Simulation summary

molybdenum thermal ALD on Mo(110) with Mo((CH₃)₃CN)2(N(CH₃)₂)2 in the first half-cycle and SiH₄ in the second, doses: 10 Pa for 2 s then 100 Pa for 10 s, with 5 s purges by a mean-field microkinetic model on rev-vdW-DF2 (worse than guessing on published processes) (remark: this model missed its lab check; the model has no sink for the precursor's carbon, so any that stays limits growth; saturation is unsure, as dense layers rebuild the surface; no growth of Mo, with solid Si favoured; that may be false, as this functional puts deposition too far uphill; not yet steady) → net Mo growth per cycle (100 °C) 0.00 atoms/nm²